Computed values

Formula  Symmetry  Theory  Result
Y5Pd2Sb  I4/mcm  r²SCAN  electrons per atom (filled shells, Y 4d) 2.0; band centre from the Fermi level (filled shells, Y 4d) -1.85 eV; electrons per atom (filled shells, Pd 4d) 9.2; band centre from the Fermi level (filled shells, Pd 4d) -3.58 eV; electrons per atom (filled shells, Sb 5s) 1.5; band centre from the Fermi level (filled shells, Sb 5s) -9.91 eV
Ba4AgZr3O12  Im-3m  r²SCAN  electrons per atom (filled shells, Ag 4d) 8.9; band centre from the Fermi level (filled shells, Ag 4d) -5.12 eV; electrons per atom (filled shells, Ba 5p) 5.9; band centre from the Fermi level (filled shells, Ba 5p) -11.08 eV; electrons per atom (filled shells, Zr 4d) 1.9; band centre from the Fermi level (filled shells, Zr 4d) -3.28 eV
BaSrIn2  Pmm2  r²SCAN  electrons per atom (filled shells, Ba 5p) 5.9; band centre from the Fermi level (filled shells, Ba 5p) -14.04 eV; electrons per atom (filled shells, In 5s) 1.6; band centre from the Fermi level (filled shells, In 5s) -5.11 eV; electrons per atom (filled shells, In 5p) 2.7; band centre from the Fermi level (filled shells, In 5p) -1.29 eV
Co3Ge2  Cmcm  r²SCAN  electrons per atom (filled shells, Co 3d) 7.9; band centre from the Fermi level (filled shells, Co 3d) -1.82 eV; electrons per atom (filled shells, Ge 4s) 1.5; band centre from the Fermi level (filled shells, Ge 4s) -9.29 eV; electrons per atom (filled shells, Ge 4p) 3.0; band centre from the Fermi level (filled shells, Ge 4p) -3.93 eV